Computed values

Cu2ZnGeTe4 (space group I-42m), Nb substituting for Zn, 1 in 5 by HSE06 (remark: doubtful) → calculated largest eigenvalue gap in the neighborhood of the Fermi level 0.549 eV, calculated energy gap between occupied and unoccupied states 0.000 eV
RbHS (space group P2_1/m), (010) face, thickness t = 15.1 Å by r2SCAN → valence band maximum below the vacuum level 4.83 eV
K2TeSe3 (space group P2_1/c), (001) face, thickness t = 12.5 Å by HSE06 → valence band maximum below the vacuum level 5.81 eV
In5GaP4As2 (space group P-4m2) by PBEsol → calculated largest eigenvalue gap in the neighborhood of the Fermi level 0.250 eV, calculated energy gap between occupied and unoccupied states 0.250 eV
MgIn2AlSn2 (space group Ibam) by r²SCAN+rVV10 (remark: doubtful) → D(E) averaged from about 0.4 eV below to about 0.4 eV above EF 0.302 states/eV per atom
YbNi2Ge2 (space group I4/mmm), (100) surface, 8.0 Å film by PBEsol → work function Φ 4.21 eV
CsGeO6I (space group P312), neutral Li interstitial, 27-atom supercell by PBEsol → net magnetic moment of the simulation cell (spin only) 0.928 μB, maximum local spin moment 0.121 μB
Ta3Fe8Sn (space group R3m) by PET-OMat-S (machine-learned potential) → C44 64.85 GPa, Voigt-Reuss-Hill Poisson ratio ν_VRH 0.279, aggregate compressional wave velocity VP 4.484 km s⁻¹, polycrystalline transverse sound velocity 2.482 km s⁻¹, θD^el 346.6 K
CaMnF6 (space group R-3), Sn dopant on a Ca site, substitution level 1/4 by mBEEF → calculated largest eigenvalue gap in the neighborhood of the Fermi level 1.824 eV, calculated energy gap between occupied and unoccupied states 0.000 eV
FePtPdNi (space group I-4m2), (100) surface, 3.8 Å film by HSE06 → magnetization M 1.34 μ_B/atom
Ca2PdPtIn (space group C2) by r2SCAN → average bond length from Pt to its 10 closest atoms 2.996 Å, average bond length from Pd to its 10 closest atoms 3.000 Å
Ba2SrMgSi2 (space group Pmc2_1) by LAK → CBM effective mass 0.33 mₑ
KSn2I5 (space group Fmmm), Pb dopant on a Sn site, substitution level 1/8 by SCAN (remark: doubtful: it includes the strain energy of another functional's geometry) → substitution energy E_sub -0.66 eV
Ba5Au2Ga (space group I4/mcm), neutral vacancy on the Ba sublattice (8-fold site), 32-atom supercell by r2SCAN → average nearest-neighbor outward relaxation at the defect site -0.202 Å, largest displacement of a host atom 1.159 Å
Ag3NbS2Se2 (space group Cmm2), Sn dopant on a Nb site, substitution level 1/4 by HSE06 → calculated largest eigenvalue gap in the neighborhood of the Fermi level 2.344 eV, calculated energy gap between occupied and unoccupied states 0.000 eV
FrAgS (space group Cmcm) by r2SCAN → CBM effective mass 0.38 mₑ
VSe2 (space group P6_3/mmc), two-dimensional structure, 4 layers thick by rVV10 → D(E) averaged from about 0.2 eV below to about 0.2 eV above EF 0.441 states/eV per atom, spin polarization near the Fermi level -28.00 %, maximum local spin moment 0.949 μB
Sr2CaAg6, (10-10) surface slab, t_film ≈ 7 Å, surface ∥ parent {11-20}_hex, Cu replacing the outermost Ag by LDA (remark: doubtful) → D(E) averaged from about 0.2 eV below to about 0.2 eV above EF 0.346 states/eV per atom
Si2Se, neutral Se-on-Si antisite (next to 2 Se and 2 Si) in a sheet, 24-atom cell by optPBE-vdW → calculated energy gap between occupied and unoccupied states 0.062 eV
Sr3NbTi2O9 (space group P-3m1), neutral vacancy on the O sublattice (next to 2 Ti), 30-site supercell, all Δμ = 0 relative to the elemental phases by GAM → formation enthalpy 5.43 eV
SrPtH4 (space group Immm), Ag dopant on a Pt site, substitution level 1/6 by r2SCAN → lattice parameter a 4.253 Å, cell parameter along the b axis 4.965 Å, c lattice constant 7.043 Å, average of the 4 shortest interatomic distances from the doping site 1.684 Å, relative change in mean atomic volume 0.504 %
SrBi2HfS6 (space group R3) by HSE06 → calculated bandgap 2.33 eV
Ni2AgIn (space group P-3m1) by PBEsol → average volume per atom 16.1 Å³/atom
BaAuSb (space group P6_3/mmc), Y dopant on a Ba site, substitution level 1/8 by r2SCAN → calculated energy gap between occupied and unoccupied states 0.000 eV